Simulation summary

- an O vacancy near the interface of amorphous SiO2 on monolayer MoS2, 2.5 Å into the amorphous SiO2 from interface 1, total charge 0, reaction: Si-Si + H2O → Si-OH + H-Si: RPBE (remark: one path at one site in one model; not checked against measurements) activation energy of the reverse reaction 3.06 eV
- wurtzite ZnO (P63mc), F on O's site, charge +1, no free-carrier scattering, 1e20 defects/cm³, averaged over directions: PBEsol (partly with r2SCAN force constants) + T-matrix and Boltzmann transport (remark: the same calculation in r2SCAN missed its lab check on dopants that give free carriers; the defect's scattering is probably a little low) lattice thermal conductivity reduction at 300 K 16 %, 1/κ_defective − 1/κ_pristine at 300 K 4.2 m K/kW
- zinc-blende Si0.5Ge0.5, iron dopant on a silicon site (Fe_Si), an ordered alloy, net spin 5 μB at charge -1 and 4 μB at charge -2: HSE06 (remark: such barriers missed their lab check, and real ones can be far lower) classical e⁻ capture barrier (CCD curve crossing, q_initial = -1) 0.23 eV, activation barrier for capture of an electron at charge -1, Marcus model 0.22 eV
- amorphous Al2O3 film surface with an areal OH density of 7.2/nm², reaction C6H6O3P* + H* → PhPO3H2 at a full inhibitor layer of phenylphosphonic acid (bound by PhPO3H2 + OH* → PC6H6O3* + H2O; 3.6 per nm²), 1.11 nm² cell: transition-state theory on rev-vdW-DF2//r2SCAN+rVV10 (remark: r2SCAN+rVV10 missed its lab check on layers' densities and losses; one patch of a glass that a learned potential made; other bonds change too; the loss may only thin the layer; the saddle may be that of another motion; the slab has a lower form; with estimated vibrations) base-10 logarithm of the per-site net rate in s⁻¹ at 150 °C, assuming no competing reactions -26.1, base-10 logarithm of the per-site net rate in s⁻¹ at 250 °C, assuming no competing reactions -17.6, base-10 logarithm of the per-site net rate in s⁻¹ at 350 °C, assuming no competing reactions -11.9, base-10 logarithm of the per-site net rate in s⁻¹ at 450 °C, assuming no competing reactions -7.8
- Ge–H bond scission by HF2⁻(aq) in the GeH(GeH3)F-H cluster model of germanium, 3 further explicit waters, etchant at 1 mol/L, direct path with no adduct: B3LYP-D4/C-PCM (remark: this method missed its lab check; ωB97M-V's barriers for Ge and SiGe are far above those from measured etch rates) G(top) − G(bottom) at 25 °C for the two points that set the ωB97M-V barrier 132.1 kJ/mol
- amorphous SiO2 with 4.1 OH per nm², C atom (in C4H11OSi; bonded to 3 H and Si; one of 2 alike) of the adsorbed product of the step O-H* + SiMe3(OEt) → O-SiMe2(OEt)* + CH4, coverage 0.69 per nm²: HSE06 ΔSCF on r2SCAN+rVV10 geometries (remark: its lab check passed, but had no case like this; one small patch, and a learned potential made the glass; the surface is metastable, as it has a lower form; the product may have lower forms) C 1s core-electron binding energy (CEBE) from the adsorbate-free substrate's vacuum level on a scale anchored to one measured line 289.87 eV
- pair of neutral Cr and Ru atoms in vacuum, lowest electronic state found, head-on collision, by centre-of-mass energy: scalar-relativistic r2SCAN (remark: not checked against measurements) distance of closest approach at 1000 eV 0.595 angstrom, distance of closest approach at 3000 eV 0.413 angstrom
- InAl7N8 (Cm), B on Al's site, an ordered alloy, on the 4b site with 4 N neighbours at a mean 1.89 Å: DD-RSH-CAM minimum B–N interatomic distance in charge state 0 1.61 angstrom, B displacement from the ideal lattice site, charge state 0 0.04 angstrom
- N on O's site in amorphous In-Ga oxide (In:Ga = 1:2), at an O site originally bonded to Ga at 1.84 Å, Ga at 1.88 Å, In at 2.17 Å: HISS (remark: a learned potential made the glass; not checked against measurements, and a related check on crystals missed; one site in one model) energy of reaction of ½N2 with the oxygen vacancy of charge 0 to give a filled site of charge -1 (Fermi level at the bottom of the conduction band, negative if energetically favourable) -1.08 eV, energy of reaction of ½N2 with the oxygen vacancy of charge +2 to give a filled site of charge -1 (Fermi level at the bottom of the conduction band, negative if energetically favourable) -0.19 eV
- dissociation step Al(N(CH3)2)2Br(ad) → Al(N(CH3)2)2(ad) + Br(ad) on the Al/Sc-terminated Al3Sc(111) slab: r2SCAN+rVV10//rev-vdW-DF2 (remark: the same calculation in rev-vdW-DF2 missed its lab check) activation energy from the adsorbed reactant 0.35 eV, transition-state level on the energy profile, with the gas-phase reactant as zero -1.90 eV
- Sn2K (P63/mmc), r2SCAN structure: LAK Sharvin conductance per unit area through the (0001) plane 0.379 ×10¹⁵ S/m², Sharvin conductance per unit area through the (10-10) plane 0.428 ×10¹⁵ S/m², Sharvin conductance per unit area through the (11-20) plane 0.448 ×10¹⁵ S/m², Sharvin conductance per unit area through the (10-11) plane 0.451 ×10¹⁵ S/m²
- gaseous Y(SMe)3, name: tris(methanethiolato)yttrium: B2GP-PLYP-D3(BJ)//ωB97X-D3(BJ) (remark: not checked against measurements) VIE 8.81 eV, adiabatic ionization potential 7.94 eV, vertical electron affinity 0.82 eV, adiabatic electron affinity (AEA) 0.98 eV, vertical electron detachment energy of the anion 1.13 eV
- wurtzite AlN with 8.33% Ca and 8.33% Zr on the cation sublattice, (0001) film at 0% biaxial strain, one quasi-random Al40Ca4Zr4N48 cell: PBEsol (remark: the same calculation in r2SCAN+rVV10 missed its lab check) in-plane optical dielectric constant (perpendicular to c) 5.11, out-of-plane optical dielectric constant (parallel to c) 5.38
- CH2C(C)CH adspecies on the Al termination of RuAl(100): rev-vdW-DF2 Bader net charge Q_ads -3.05 e, ΔΦ upon adsorption (1 adsorbate per 1.07 nm²) 0.38 eV, highest-frequency harmonic mode of the adsorbate 3070 cm^-1
- rock-salt magnesium oxide, zinc interstitial (Zn_i): r2SCAN with HSE06 band edges (remark: a further charge may be stable; a lower state may be missing) upper limit of the stable charge-state range 2 e, lowest stable charge state 0.00 e
- monoclinic zirconia, tin dopant on a zirconium site (Sn_Zr), charge +1, spin 1/2, about C1 symmetry, nucleus: O with 2 Zr at 2.07 to 2.10 Å and 1 Sn at 2.11 Å, 2.71 Å from the atom with the most spin: HSE06 ¹⁷O A-tensor eigenvalue of smallest magnitude 2.23 MHz, ¹⁷O principal hyperfine coupling constant (middle by magnitude) 2.42 MHz, largest-magnitude principal value of the ¹⁷O hyperfine tensor -18.3 MHz, core contribution to the ¹⁷O Fermi contact term 5.51 MHz
- the reaction (CH3)3CN* → CH3C(CH2)(CH3)N* + H* on Al-terminated Al3Ta(110): harmonic transition-state theory on RPBE//rev-vdW-DF2 decadic logarithm of the forward rate coefficient in s⁻¹ at 200 °C -7.4, decadic logarithm of the forward rate coefficient in s⁻¹ at 300 °C -3.9, decadic logarithm of the forward rate coefficient in s⁻¹ at 400 °C -1.5, log10 of the reverse rate constant in s⁻¹ at 300 °C, per site at unit coverages 4.0
- Y,Ga-codoped polar orthorhombic (Pca2_1) Hf0.5Zr0.5O2 with Y on 3.12% and Ga on 3.12% of the cation sites and compensating vacancies on 1.56% of the O sites, stress-free, one quasi-random Hf15Zr15YGaO63 cell, uniform polarization reversal with oxygen crossing the cation planes, through Pbcm: PBEsol (remark: the same calculation in r2SCAN+rVV10 missed its lab check; real films switch at far lower fields) Ec,int from the path's maximum slope, forward direction 15.5 MV/cm, intrinsic Ec from the steepest slope of the path (backward) 15.4 MV/cm
- [Co(CH2N5)2(H2O)4](aq), octahedral, quartet, ligand bound by 2 ring N; ligand, in any protonation state: 5-aminotetrazolate: ωB97M-V/SMD//B3LYP-D4 with no outer waters Co partial atomic charge (IAO) 1.39 e, mean intrinsic atomic orbital charge per 5-aminotetrazolate ligand -0.78 e, average H2O ligand charge (IAO) 0.04 e, charge of the most positive hydrogen atom in the intrinsic atomic orbital basis 0.429 e, Co spin population 2.78
- CH3C(O)CHC(CH2)O(ads) on Pt(111): r2SCAN+rVV10//rev-vdW-DF2 (remark: the same calculation in rev-vdW-DF2 missed its lab check) formation energy taking CH4(g), H2O(g) and H2(g) as reference states 5.31 eV
- formation of acac_ads and H_ads from Hacac_ads on the Ir(211) slab, Hacac: acetylacetone (enol), acac: acetylacetonate: r2SCAN+rVV10//rev-vdW-DF2 (remark: the same calculation in rev-vdW-DF2 missed its lab check) activation energy from the adsorbed reactant 0.74 eV, transition-state level on the energy profile, with the gas-phase reactant as zero -2.03 eV
- Si substituting for Al at the 180° domain wall on (10-10) in wurtzite AlN, the zigzag inversion boundary IDB*, at -2% biaxial strain across the polar axis, charge +1, one defect per 92 Å² of wall, wall moving held flat: r2SCAN+rVV10 (remark: not checked against measurements; uncorrected for its images' field, which can attract the wall) barrier to the wall stepping through the defect in the more favourable direction 4.272 eV, Ea for the wall step through the defect, harder direction 4.397 eV, overall activation energy for the domain wall to cross the defect, easier direction 4.285 eV, Ea for domain-wall motion past the defect (overall, hard direction) 4.397 eV
- ZB gallium arsenide, oxygen dopant on an arsenic site (O_As), charge 0, spin 1/2, about C3v symmetry, nucleus: As with 4 Ga at 2.45 to 2.46 Å, 10.08 Å from the atom with the most spin, mean of 3 alike: HSE06 (remark: this charge is never the stable one; the isotropic part lacks core polarization; in a test radical the isotropic part was over 25% off the all-electron value) arsenic-75 hyperfine tensor eigenvalue with the smallest absolute value 7.90 MHz, principal HFCC A(⁷⁵As), intermediate in magnitude 8.36 MHz, largest-magnitude principal value of the ⁷⁵As hyperfine tensor 8.76 MHz
- silicon (Si) (Fd-3m), C interstitial at the perfect screw dislocation, Burgers vector 1/2⟨110⟩, line along ⟨110⟩, core structure: glide set, reconstructed with a double period, one defect per 15.4 Å of line: dielectric-dependent r2SCAN hybrid on r2SCAN geometries (remark: the same calculation in r2SCAN missed its lab check) segregation energy to the dislocation for charge state 0, sign chosen so that positive means attraction 2.17 eV
- monoclinic hafnium oxide (P21/c), defect pair of a silicon dopant on a hafnium site and a tin dopant on a hafnium site (Si_Hf–Sn_Hf), charge 0: r2SCAN (remark: such values missed their lab check) initial-state O 1s core-level shift ΔEB with respect to the perfect crystal for the atom at 1.0 Å from the defect centre 0.85 eV, initial-state O 1s core-level shift ΔEB with respect to the perfect crystal for the atom at 1.7 Å from the defect centre -0.01 eV, initial-state O 1s core-level shift ΔEB with respect to the perfect crystal for the atom at 2.4 Å from the defect centre 0.40 eV, initial-state O 1s core-level shift ΔEB with respect to the perfect crystal for the atom at 2.5 Å from the defect centre 0.55 eV, initial-state O 1s core-level shift ΔEB with respect to the perfect crystal for the atom at 2.7 Å from the defect centre 0.26 eV, initial-state O 1s core-level shift ΔEB with respect to the perfect crystal for the atom at 2.8 Å from the defect centre 0.19 eV
- W(110) (clean surface), ordered monolayer of the thiol C12H23F3S (R-SH → RS* + ½ H2, R = 12,12,12-trifluorododecyl), 4.72 molecules per nm², 1 per cell: rev-vdW-DF2 (remark: this kind of calculation missed its lab check) monolayer thickness (top atom of the uncoated surface to top atom of the molecules, excluding H) 16.0 angstrom
- ferroelectric orthorhombic (Pca2_1) Hf0.5Zr0.5O2 (001) film sandwiched between short-circuited VO2-terminated SrVO3(001) electrodes, 8 cation planes thick, ordered alloy, cubic perovskite SrVO3 strained to fit the film, abrupt single-domain model, polarization counted from cubic fluorite: PBEsol on r2SCAN+rVV10 geometries (remark: not checked against measurements; the electrode is strained by up to 6.8%; an electrode reconstructed; sensitive to spin) E⊥ in the film (normal to the film plane, negative if opposing P) 0.4 MV/cm
- gaseous PtBr2(CO), name: dibromo(carbonyl)platinum: binary-encounter-Bethe (BEB) theory on Hartree-Fock orbitals with an ωB97M-V threshold (remark: not checked against measurements; Hartree-Fock's electronic state may differ from DFT's) electron-impact TICS at 70 eV 14.9 Å², electron-impact TICS at 100 eV 14.5 Å², electron-impact TICS at 200 eV 11.5 Å², electron-impact TICS at 500 eV 6.82 Å², electron-impact TICS at 1000 eV 4.15 Å²
- amorphous indium gallium zinc oxide with an atomic ratio of In:Ga:Zn = 2:1:2, O vacancy (charge +1; the missing O was bonded to 2 In and 2 Zn; nearest metals Zn at 1.8 Å, Zn at 1.9 Å, In at 2.2 Å, In at 2.6 Å and Ga at 3.3 Å): r2SCAN (remark: not checked against measurements; a learned potential made the glass; it may ionize in a larger cell; this form is never the stable one in HSE06) standard deviation σ of the entire In, Ga and H hyperfine pattern in ESR 31.0 mT, rms EPR linewidth ΔB_rms (whole pattern, In, Ga and H hyperfine structure, top-contributing nucleus left out) 11.6 mT, normalized participation ratio of the spin density (~160-atom cell) 0.081
- bare Co(0001), Si atom (in H5NSi3; bonded to H and N, and to 3 Co of the surface) of reacted trisilylamine (split into H8NSi3 (on Co) and H (on Co)), coverage 1.19 per nm²: RPBE ΔSCF on r2SCAN+rVV10 geometries (remark: its lab check passed, but had no case like this; other products may be lower) EB(Si 2p3/2) (EF = 0, calibrated to one experimental line) 100.41 eV
- a-InGaZnO4 (cooling rate 270 K/ps), Zn atom (neighbours O at 1.89, 1.91, 1.93 and 2.08 Å; nearest metal Ga at 2.78 Å; 4.06 Å from the defect) at an O vacancy (charge +1; the missing O was bonded to 2 In and 1 Ga; nearest metals Ga at 1.8 Å, In at 2.0 Å, In at 2.5 Å, Ga at 3.5 Å and In at 3.5 Å): r2SCAN (remark: not checked against measurements; a learned potential made the glass; the isotropic part lacks core polarization; this form is never the stable one in HSE06) isotropic value of the ⁶⁷Zn hyperfine A tensor 10.3 MHz, smallest-magnitude principal value of the ⁶⁷Zn hyperfine tensor 9.5 MHz, intermediate-magnitude ⁶⁷Zn A-tensor principal component 9.6 MHz, ⁶⁷Zn HFC tensor principal value of greatest magnitude 11.8 MHz
- gas-phase reaction Si(OCH3)3(CH2CH2CH3) + Si(CH3)(OSiH3)3 → Si(CH3)(OCH3)2(CH2CH2CH3) + Si(OCH3)(OSiH3)3, second reactant: a molecular model of a methyl; surface modeled: a low-k organosilicate: PW6B95-D3(BJ)//ωB97X-D3(BJ) (remark: not checked against measurements) ΔH‡ (298 K, singlet path, vs. separated reactants) 190.9 kJ/mol